First-principles data

| formula | symmetry | functional | mean electron effective mass [m_e] |
|---|---|---|---|
| K3ErBi2S6 | C2/m, monoclinic | r²SCAN+rVV10 | 0.61 |
| SrTb2O4 | Pnma, orthorhombic | DFT-r2SCAN | 0.80 |